Simulation summary

compound; symmetry; system; theory; remark; result
tetragonal Ag2Au5Mg; I4/mmm; biaxial ε∥ = -0.75%, (100) plane; EAM (force field); -; "E(ε) − E(0) 0.426 meV atom⁻¹; avg. in-plane stress (+ = tension) -0.559 GPa"
trigonal AlGa3Se3Te; P3m1; biaxial ε∥ = +0.5%, (0001) plane; CHGNet 0.3.0+D3(BJ) (machine-learned potential); -; "E(ε) − E(0) 0.405 meV atom⁻¹; avg. in-plane stress (+ = tension) 0.498 GPa"
tetragonal CrIrPd6; P4/mmm; -; optB88-vdW; doubtful; magnetic moment per atom 0.24 μB/atom
rhombohedral Ca4Se3; R-3m; biaxial ε∥ = +1%, (11-20) plane; GGA-PBEsol; -; V/N 28.4 Å^3/atom